DFT results

At the r2SCAN level, an O atom (bonded to 4 Zn; 2.46 Å from the defect) at interstitial H (charge -1; as H on metal; nearest metals Zn at 1.7 Å, Zn at 1.8 Å, Zn at 2.5 Å, Zn at 2.6 Å and Zn at 3.0 Å) in amorphous indium-zinc oxide (1:3 In:Zn) (remark: not checked against measurements; a learned potential made the glass; usually not the lowest form at this charge; includes a lasting rearrangement of the glass; without the cell's charged background, about 0.2 eV higher per unit of positive charge; with the core hole its sign may differ) shows an initial-state O 1s binding energy relative to the average for oxygen in the defect-free film of -0.43 eV and an initial-state contribution to the O 1s binding energy shift, referenced to the same atom with no defect present of -0.05 eV.